Computed values

## melt-quenched amorphous InGaZnO4 (quench rate 3 K/ps), O atom (neighbours Zn at 1.92 Å (which has 4 O), Zn at 1.96 Å (4 O), In at 2.27 Å (5 O), In at 2.27 Å (6 O); 2.49 Å from the defect) at an O vacancy (charge +2; the missing O was bonded to 2 In and 1 Zn; nearest metals In at 2.2 Å, Zn at 2.5 Å, Ga at 2.9 Å, In at 3.4 Å and Zn at 3.5 Å), 1 eV broadening, energies calibrated against the measured ZnO peak
r2SCAN with a full core hole results
remark: not checked against measurements; a learned potential made the glass
peak cross-section of the O K-edge absorption (1st of 4 peaks): 1.00 Mb
peak cross-section of the O K-edge absorption (2nd of 4 peaks): 0.79 Mb
peak cross-section of the O K-edge absorption (3rd of 4 peaks): 0.64 Mb
peak cross-section of the O K-edge absorption (4th of 4 peaks): 0.65 Mb